| compound | symmetry | method | mixing energy relative to PbSnSTe and PbSnSeTe in the P21/m structure [meV per atom] |
|---|---|---|---|
| monoclinic ordered PbSnSe0.5S0.5Te | Pm, No. 6 | DFT (r2SCAN) | 0.876 |